First-principles data

Q: What does DFT (PBE) give for RuRhCo2 (C2/m) (+2% biaxial strain in the (100) plane, other dimensions held) (remark: doubtful)?
A: The energy relative to the unstrained cell is 15.87 meV/atom.

Task: estimate the DFT (PBEsol) result for Li2AgHF2 (P-3m1, #164) (+3% (0001) biaxial strain, out-of-plane dimension fixed).
Answer: energy relative to the unstrained cell 5.640 meV/atom and mean in-plane stress, positive in tension 3.494 GPa

Task: estimate the DFT (PBE) result for ordered Mg0.75Zn0.25O (Cmmm, #65) (-2.4% uniaxial deformation along [010], cell otherwise fixed).
Answer: energy relative to the unstrained cell 5.111 meV/atom and uniaxial stress, positive in tension -6.959 GPa

Q: What does r2SCAN meta-GGA give for La2O3 (P6/mmm) (+2% biaxial strain in the (0001) plane)?
A: The energy relative to the unstrained cell is 9.071 meV/atom and the mean in-plane stress, positive in tension is 3.367 GPa.

Task: estimate the r2SCAN meta-GGA result for LiBiTiSnO6 (R3, #146) ([11-20] axis strained uniaxially by +1.5%).
Answer: energy relative to the unstrained cell 0.205 meV/atom and uniaxial stress, positive in tension 0.471 GPa

Q: What does rev-vdW-DF2 give for Sn2Ge2Se3Te (Pm) (+0.75% biaxial strain in the (001) plane)?
A: The energy relative to the unstrained cell is 0.518 meV/atom and the mean in-plane stress, positive in tension is 0.543 GPa.

Task: estimate the DFT-LDA result for rutile HfO2 (P4_2/mnm, #136) ((001) in-plane biaxial strain of +1.5%).
Answer: energy relative to the unstrained cell 6.838 meV/atom and mean in-plane stress, positive in tension 5.899 GPa

Q: What does DFT (PBE) give for ordered Sn0.25Si0.75O2 (C2, #5) ((001) in-plane biaxial strain of -2%)?
A: The energy relative to the unstrained cell is 2.118 meV/atom and the mean in-plane stress, positive in tension is -0.773 GPa.

Task: estimate the DFT (PBEsol) result for GaScO3 (R-3, #148) ([11-20] axis strained uniaxially by +1.5%).
Answer: energy relative to the unstrained cell 1.517 meV/atom and uniaxial stress, positive in tension 3.224 GPa

Task: estimate the PET-OMat-S (machine-learned potential) result for Zn4S2SeTe (P3m1) (+3% uniaxial strain along [0001]).
Answer: energy relative to the unstrained cell 6.137 meV/atom and uniaxial stress, positive in tension 2.835 GPa

Task: estimate the CHGNet 0.3.0+D3(BJ) (machine-learned potential) result for antifluorite Li2S (Fm-3m, #225) ((001) in-plane biaxial strain of -1%).
Answer: energy relative to the unstrained cell 0.559 meV/atom and mean in-plane stress, positive in tension -0.674 GPa

Q: What does DFT (PBEsol) give for SiO2 (P1, #1) ((001) in-plane biaxial strain of -1%)?
A: The energy relative to the unstrained cell is 0.990 meV/atom and the mean in-plane stress, positive in tension is -0.773 GPa.

Q: What does PET-OMat-S (machine-learned potential) give for Ta3Ge2Si4 (C2, #5) (+2% uniaxial deformation along [100], cell otherwise fixed)?
A: The energy relative to the unstrained cell is 5.837 meV/atom and the uniaxial stress, positive in tension is 5.853 GPa.

Task: estimate the r2SCAN meta-GGA result for InGaPSb (Pmm2) (+1.2% biaxial strain in the (100) plane).
Answer: energy relative to the unstrained cell 2.868 meV/atom and mean in-plane stress, positive in tension 1.458 GPa

Task: estimate the EAM (force field) result for MoSi2-type Au2Al ([001] axis strained uniaxially by -3%).
Answer: energy relative to the unstrained cell 2.492 meV/atom and uniaxial stress, positive in tension -1.780 GPa

Task: estimate the MACE-MPA-0 (machine-learned potential) result for AuCd3 (Pm-3m) (+1.6% biaxial strain in the (001) plane).
Answer: energy relative to the unstrained cell 1.999 meV/atom and mean in-plane stress, positive in tension 0.936 GPa

Q: What does DFT-LDA give for baddeleyite (ZrO2) ([001] axis strained uniaxially by -1%)?
A: The energy relative to the unstrained cell is 0.683 meV/atom and the uniaxial stress, positive in tension is -1.558 GPa.

Q: What does SevenNet-l3i5+D3(BJ) (machine-learned potential) give for In2GeSiO7 (Cm, #8) ([100] axis strained uniaxially by -0.75%)?
A: The energy relative to the unstrained cell is 0.235 meV/atom and the uniaxial stress, positive in tension is -0.773 GPa.

Task: estimate the DFT (PBEsol) result for beta-Zn2V2O7 ([100] axis strained uniaxially by -3.6%).
Answer: energy relative to the unstrained cell 4.508 meV/atom and uniaxial stress, positive in tension -3.516 GPa

Task: estimate the PET-OMat-S (machine-learned potential) result for TaNb2VO10 (Amm2) (+1% biaxial strain in the (100) plane).
Answer: energy relative to the unstrained cell 2.295 meV/atom and mean in-plane stress, positive in tension 2.103 GPa

Q: What does r2SCAN meta-GGA give for AuSi2N3 (Cmc2_1, #36) (+2.4% (100) biaxial strain, out-of-plane dimension fixed) (remark: doubtful)?
A: The energy relative to the unstrained cell is 15.72 meV/atom.

Task: estimate the PBE+D3(BJ) result for w-BN (P6_3mc, #186) ([0001] axis strained uniaxially by +1.5%).
Answer: energy relative to the unstrained cell 4.014 meV/atom and uniaxial stress, positive in tension 14.82 GPa

Q: What does rigid-ion Morse (force field) give for ordered Ge0.75Si0.25O2 (C2/m, #12) ([100] axis strained uniaxially by -1.6%)?
A: The energy relative to the unstrained cell is 2.563 meV/atom and the uniaxial stress, positive in tension is -5.646 GPa.

Task: estimate the MACE-MPA-0 (machine-learned potential) result for HgMnS2 (Cm, #8) ((001) in-plane biaxial strain of -2.4%).
Answer: energy relative to the unstrained cell 6.421 meV/atom and mean in-plane stress, positive in tension -1.725 GPa